First-principles data

| Formula | Space group | System | Theory | Remark | Substitution energy E$_{sub}$ [eV] |
|---|---|---|---|---|---|
| hexagonal ZnTe | P6$_3$mc, No. 186 | tin-on-tellurium substitution (Sn$_{Te}$), site fraction 1/18 | HSE06 hybrid DFT | doubtful: it includes the strain energy of another functional's geometry | 3.5 |
| MgTiZn2 | P4/mmm | Li substituting for Zn, 1 in 16 | HSE06 hybrid DFT | - | 0.7 |
| Cd2Hg3ZnS6 | P3m1 | Cl substituting for S (site 5 of 6), 1 in 24 | SevenNet-0 (machine-learned potential) | - | -0.7 |
| BSi$_2$P | I$\bar{4}$2d, No. 122 | antimony-on-phosphorus substitution (Sb$_{P}$), site fraction 1/16 | HSE06 hybrid DFT | doubtful: it includes the strain energy of another functional's geometry | 1.9 |
| MoO$_3$-II | - | germanium-on-molybdenum substitution (Ge$_{Mo}$), site fraction 1/8 | r²SCAN+rVV10 | - | 5.9 |
| Ga$_2$AlPSb$_2$ | Cm, No. 8 | arsenic-on-antimony substitution (As$_{Sb}$), site fraction 1/10 | PET-OMat-S+D3(BJ) (machine-learned potential) | - | -0.4 |
| AuAg$_5$In$_2$ | Pbam, No. 55 | cadmium-on-silver substitution (Cd$_{Ag}$) (site 3 of 3), site fraction 1/20 | GGA-PBEsol | - | 0.1 |
| B3 AlSb | - | rhenium-on-aluminum substitution (Re$_{Al}$), site fraction 1/16 | r2SCAN meta-GGA | - | 3.9 |
| KMgTlSiTe4 | I222 | Ag substituting for Mg, 1 in 4 | r²SCAN+D3(BJ) | - | 2.6 |
| La$_3$Ir$_2$ | R$\bar{3}$, No. 148 | gadolinium-on-lanthanum substitution (Gd$_{La}$) (14-fold site), site fraction 1/18 | GGA-PBEsol | - | -0.3 |
| Be$_2$Cl$_3$I | Cm, No. 8 | copper-on-beryllium substitution (Cu$_{Be}$), site fraction 1/12 | PET-OMat-S+D3(BJ) (machine-learned potential) | - | 2.5 |
| MgPtPd2 | P4/mmm | Au substituting for Pd, 1 in 16 | r2SCAN meta-GGA | - | 0.0 |
| Y$_2$IrPd$_3$Ga$_4$ | P$\bar{4}$m2, No. 115 | silicon-on-gallium substitution (Si$_{Ga}$) (site 2 of 3), site fraction 1/12 | GGA-PBEsol | doubtful: it relaxed to a cell whose proportions differ from the given one's by over 8% | -0.2 |
| inverse perovskite Ba$_3$PbO | - | antimony-on-lead substitution (Sb$_{Pb}$), site fraction 1/7 | vdW-DF | doubtful: it includes the strain energy of another functional's geometry | -0.9 |
| LaYIn$_6$ | P4/mmm, No. 123 | strontium-on-lanthanum substitution (Sr$_{La}$), site fraction 1/4 | r2SCAN meta-GGA | - | 0.9 |
| In$_5$GaP$_3$As$_3$ | Pmm2, No. 25 | nitrogen-on-phosphorus substitution (N$_{P}$) (site 3 of 3), site fraction 1/6 | r²SCAN+SOC | doubtful: it includes the strain energy of another functional's geometry | 1.4 |
| Zr$_3$FeN | Cmcm, No. 63 | cobalt-on-iron substitution (Co$_{Fe}$), site fraction 1/6 | GAM | doubtful: it includes the strain energy of another functional's geometry | -1.1 |
| Mo$_{12}$PtGe$_3$ | Pmmm, No. 47 | tin-on-germanium substitution (Sn$_{Ge}$) (site 2 of 2), site fraction 1/6 | GGA-PBEsol | - | 1.0 |
| Sc6ZnTe2 | P-62m | Y substituting for Sc (12-fold site), 1 in 18 | PET-OMat-S (machine-learned potential) | - | 0.2 |
| Ti2MnRh2CoAl2 | P-4m2 | Fe substituting for Co, 1 in 4 | PET-OMat-S (machine-learned potential) | - | 0.3 |
| TaMoRu3Pt3 intermetallic | P-6m2 | Fe(Ru), 1 of 9 replaced | r2SCAN meta-GGA | - | 0.5 |
| La$_2$Cu$_3$GaGe$_4$ | P$\bar{4}$m2, No. 115 | indium-on-germanium substitution (In$_{Ge}$) (site 1 of 3), site fraction 1/16 | SOGGA | doubtful: it includes the strain energy of another functional's geometry | 0.5 |
| GaBNP | - | indium-on-gallium substitution (In$_{Ga}$) in a sheet, site fraction 1/8 | WC | doubtful: it includes the strain energy of another functional's geometry | 0.8 |
| BaAu$_2$SiSe$_4$ | I222, No. 23 | gallium-on-silicon substitution (Ga$_{Si}$), site fraction 1/4 | MS1 | doubtful: it includes the strain energy of another functional's geometry | 0.0 |